First-principles data

compound; space group; system; method; result
Ge₂Si; P3m1, No. 156; -1.5% biaxial strain in the (0001) plane; GFN1-xTB (tight binding); volume 23.1 Å³/atom
La₂Ag₃AuSi₄; C222, No. 21; -; hybrid DFT (HSE06); theoretical band gap 0.00 eV
Cs₂K₂ZnP₂; R3̄m, No. 166; -; hybrid DFT (HSE06); "density 2.850 g/cm³; mean distance to the nearest neighbour 2.888 Å; lattice constant a 6.056 Å; lattice constant c 25.94 Å; mean distance from the P site to its first shell of neighbours 2.217 Å"
LiCdCl₃; Pm3̄m, No. 221; -; DFT (LDA); theoretical smallest direct gap 2.738 eV
manganese(II) orthovanadate; P1̄, No. 2; -; DFT-PBEsol; theoretical band gap 0.19 eV
CsNdS2; P63/mmc; -; SOGGA; magnetic moment 0.75 μB/atom
lithium niobite; R3m, No. 160; -; DD-RSH-CAM; theoretical band gap 2.66 eV
In₂GaAl₂P₅; I4̄m2, No. 119; -; DD-r2SCANH+SOC; theoretical smallest direct gap 2.375 eV